HfLi2RbCsSe4 (#3) / HSE06 (remark: doubtful: it includes the strain energy of another functional's geometry) / mixing enthalpy with respect to C222 Cs2Li2HfSe4 and C222 Rb2Li2HfSe4 1.026 meV/atom